First-principles data

Q: What does GFN1-xTB (tight binding) give for HfTi3O8 in C2/m (+1% biaxial strain in the (100) plane)?
A: The volume is 9.8 Å³ per atom.

Task: estimate the PBEsol result for InSc2F9 in Cmmm.
Answer: Debye temperature (elastic) 467.3 K

Q: What does PET-OMAD-S (machine-learned potential) give for PdNiGeSi in Pmn21 ((001) plane strained biaxially by +3%)?
A: The energy relative to the unstrained structure is 14.81 meV atom⁻¹ and the average in-plane stress (σ_xx + σ_yy)/2 (tensile > 0) is 5.414 GPa.

Task: estimate the optB88-vdW result for TaSe2 in P63/mmc ((0001) plane strained biaxially by +1.5%).
Answer: D(E) averaged from about 0.2 eV below to about 0.2 eV above E_F 0.903 states/eV per atom, energy relative to the unstrained structure 6.319 meV atom⁻¹ and average in-plane stress (σ_xx + σ_yy)/2 (tensile > 0) 2.769 GPa